Calculated properties

BaSrAg2Zn2 [No. 164] by r²SCAN (remark: doubtful) -> DOS within ~0.2 eV of EF 0.625 states/eV per atom
ZrWN [No. 157] by HSE06 -> DOS within ~0.2 eV of EF 0.244 states/eV per atom
TaWSe3Te [No. 156], [0001]–[1-100] shear strain: +4.5% by r2SCAN+D3(BJ) -> DOS within ~0.2 eV of EF 0.488 states/eV per atom, elastic strain energy 1.531 meV per atom, shear stress σs 0.348 GPa
CoGeN2 [No. 194] by PBEsol+SOC -> DOS within ~0.2 eV of EF 0.798 states/eV per atom